Simulation summary

* TaRh2Zn (I4/mmm): OFR2 (remark: doubtful: it includes the strain energy of another functional's geometry) heat of formation -0.59 eV/atom
* InGaSe3 (C2/m), sheet, 1 layer: HSE06+D3(BJ) (remark: doubtful: it includes the strain energy of another functional's geometry) heat of formation -0.51 eV/atom